Within r2SCAN, Tl₅Pt₆Na₂ (P6/mmm, no. 191) is found to have a net magnetic moment of 0.00 μB per atom. Within r2SCAN, lithium perrhenate (F4̄3m, no. 216) is found to have a net magnetic moment of 0.00 μB per atom. Within r2SCAN, TiCs₂TeO₆ (Fm3̄m, no. 225) is found to have a net magnetic moment of 0.00 μB per atom. FeKBr₄ (I4̄2m, no. 121) was studied in r2SCAN+U+rVV10, where its net magnetic moment equals 0.83 μB per atom. Within r2SCAN, CaLi₂B₂O₅ (P2₁/m, no. 11) is found to have a net magnetic moment of 0.00 μB per atom. Within r2SCAN, CuCaSrH₆ (P4/nmm, no. 129) is found to have a net magnetic moment of 0.00 μB per atom. Within HSE06, K2PoO3 (Cm) is found to have a net magnetic moment of 0.00 μB per atom. Within r2SCAN+U, Cr₃AlFe₄O₁₂ (R32, no. 155) is found to have a net magnetic moment of 0.00 μB per atom. Sb₆O₁₃ (Imm2, no. 44) was studied in r2SCANh, where its net magnetic moment equals 0.00 μB per atom. Within HSE06, Cd3Hf2O7 (Cmc21) is found to have a net magnetic moment of 0.00 μB per atom. Th₂SrI₆ (C2/m, no. 12) was studied in r2SCAN+rVV10, where its net magnetic moment equals 0.00 μB per atom. Within r2SCAN, GaV₂B (Cmcm, no. 63) (remark: the magnetic order is undecided) is found to have a net magnetic moment of 0.00 μB per atom. Within PBE+U, AuFeF₄ (C2/m, no. 12) is found to have a net magnetic moment of 0.00 μB per atom. Within PBE, URhTe (I4/mmm, no. 139) is found to have a net magnetic moment of 0.53 μB per atom. BiRb₃F₆ (I4/m, no. 87) was studied in r2SCAN, where its net magnetic moment equals 0.00 μB per atom. Cs2HgCl4 (I4/mmm) was studied in HSE06, where its net magnetic moment equals 0.00 μB per atom. lead tungstate (I4₁/amd, no. 141) was studied in r2SCAN+rVV10, where its net magnetic moment equals 0.00 μB per atom. Within r2SCAN, AlCeSi₂ (P3̄m1, no. 164) is found to have a net magnetic moment of 0.25 μB per atom. Within r2SCAN, WK₂O₃S (C2/m, no. 12) is found to have a net magnetic moment of 0.00 μB per atom. Within r2SCAN+rVV10, Hg₂KCl₃ (P4/nmm, no. 129) is found to have a net magnetic moment of 0.00 μB per atom. Na4Pt4AgSn (C2) was studied in r2SCAN, where its net magnetic moment equals 0.00 μB per atom. Within r2SCAN, SnTb₃N (Pm3̄m, no. 221) (remark: 4f moments left out) is found to have a net magnetic moment of 0.00 μB per atom. Ti4Nb9 (I4/m) was studied in PBEsol, where its net magnetic moment equals 0.00 μB per atom. ordered CaSe₀.₅S₀.₅ (R3̄m, no. 166) was studied in r2SCAN+rVV10, where its net magnetic moment equals 0.00 μB per atom.